We ran r²SCAN on Ca2Si (#57) and found that its calculated band gap is 0.6 eV. When Ca2Si (Pnma) is measured, the band gap is 0.9 eV (298 K).
When YCu3Sb3 (P4/nmm) is calculated with r2SCAN+rVV10, the cell volume per atom is 20 Å^3/atom.
When V7CrGa4N4 (P63mc) is calculated with r²SCAN, the formation energy from the elements is -0.8 eV per atom.
When VWSi2 (#4) is calculated with r²SCAN, the density is 8.76 g/cm³, the energy relative to competing phases is 102 meV/atom, the cohesive energy is 5.82 eV per atom and the total density of states (TDOS) at E_F is 0.39 per eV per atom.